Simulation summary

* Ni2Fe (Cmcm): DFT (r2SCAN) on-site magnetic moment m_Fe 3.08 μ_B
* RbMgRuBr6 (P312): r2SCAN+rVV10 on-site magnetic moment m_Ru 0.77 μ_B
* Ni2Fe3CrP6O24 (R3): r2SCAN+U on-site magnetic moment m_Cr 1.48 μ_B
* V2Ga2O7 (C2/c): r2SCAN+U on-site magnetic moment m_V 0.78 μ_B
* Ba3Ce2NpN6 (C2/m): DFT (r2SCAN) on-site magnetic moment m_Ce 0.42 μ_B, on-site magnetic moment m_Np 1.23 μ_B
* Fe2ScBP (I4mm): DFT (r2SCAN) on-site magnetic moment m_Fe 2.42 μ_B, on-site magnetic moment m_B -0.10 μ_B
* NpCaNa2O4 (P2/m): DFT (r2SCAN) on-site magnetic moment m_Np 2.56 μ_B
* CsCr(CO3)2 (R-3): r2SCAN+U on-site magnetic moment m_Cr 2.47 μ_B
* Eu2AsI (R-3m): r2SCAN+rVV10 on-site magnetic moment m_Eu 6.83 μ_B, on-site magnetic moment m_As -0.11 μ_B
* HfZr4Co5 (P4/mmm): DFT (r2SCAN) on-site magnetic moment m_Hf -0.20 μ_B
* Co8TiSc3 (R3m): DFT (r2SCAN) on-site magnetic moment m_Ti -0.94 μ_B
* MgScY2 (P4mm): DFT (r2SCAN) on-site magnetic moment m_Sc 0.43 μ_B
* CoU2S5 (C2/c): DFT (r2SCAN) on-site magnetic moment m_Co 1.16 μ_B, on-site magnetic moment m_U 1.87 μ_B
* PuLiBr5 (C2/c): r2SCAN+U on-site magnetic moment m_Pu 4.05 μ_B
* Fe3Zn (P2/m): DFT (r2SCAN) on-site magnetic moment m_Zn -0.08 μ_B
* AlCo3Zr2 (P6_3/mmc): DFT (r2SCAN) on-site magnetic moment m_Zr -0.10 μ_B
* Zn2Ca8P (C2/m): DFT (r2SCAN) on-site magnetic moment m_Zn 0.04 μ_B, on-site magnetic moment m_P 0.03 μ_B
* NpMnCd2O6 (R-3): r2SCAN+U on-site magnetic moment m_Mn 4.10 μ_B, on-site magnetic moment m_Np 1.33 μ_B, on-site magnetic moment m_O -0.04 μ_B
* ordered TiTa0.5Nb0.5 (Cmcm): DFT (r2SCAN) on-site magnetic moment m_Ti 0.77 μ_B
* strontium copper tetrasilicate (P4/ncc): r2SCAN+U on-site magnetic moment m_Cu 0.74 μ_B
* Cs3Tl2PuO6 (C2/m): DFT (r2SCAN) on-site magnetic moment m_Pu 1.15 μ_B
* RuFe3Sc2 (P6_3/mmc): DFT (r2SCAN) on-site magnetic moment m_Sc -0.56 μ_B, on-site magnetic moment m_Fe 2.65 μ_B, on-site magnetic moment m_Ru 0.60 μ_B
* ZnPtRhNi (F-43m): DFT (r2SCAN) on-site magnetic moment m_Ni 1.10 μ_B, on-site magnetic moment m_Rh 0.69 μ_B, on-site magnetic moment m_Pt 0.27 μ_B
* GaCo8Fe4Ge3 (R-3m): DFT (r2SCAN) on-site magnetic moment m_Ga -0.05 μ_B